DFT results

Q: What does HSE06 give for La-doped monoclinic Hf₀.₇₅Zr₀.₂₅O₂ (P21/c) with La on 6.25% of cation sites and charge-compensating vacancies on 1.56% of O sites (σ = 0, single SQS configuration, Hf₂₃Zr₇La₂O₆₃) (remark: not checked against measurements)?
A: The average ion-clamped dielectric constant ε∞ is 4.30.

Task: estimate the r2SCAN result for Al replacing Ir at the peak of the γ-surface path for a 1/6[112̄] displacement on (111) in Ir [Fm3̄m, No. 225] (remark: not checked against measurements).
Answer: E_seg at the site nearest the fault plane, negative for binding -0.081 eV, minimum segregation energy among sites near the fault, negative if attractive -0.103 eV and Δγ per 1% of sites (dilute random solution estimate) -6.5 mJ/m²